compound; case; method; remark; relative energy with respect to the polar structure [meV per 10-atom cell]
CuSbP2S6 monolayer isostructural with monolayer CuInP2S6; paraelectric phase, on the ferroelectric lattice; LDA; not checked against measurements; 179.56
a CuInP2S6-type monolayer of CuGaP2S6; in a form with no polar shift, on its own relaxed lattice; r2SCAN; not checked against measurements; 250.54
AgScP2S6 monolayer isostructural with monolayer CuInP2S6; paraelectric phase, on the ferroelectric lattice; r2SCAN; "not checked against measurements; it has no polar well"; 0.07